DFT results

When TiScAl2O6 in R3 is calculated with HSEsol, the total magnetic moment per atom is 0.1 μ_B/atom.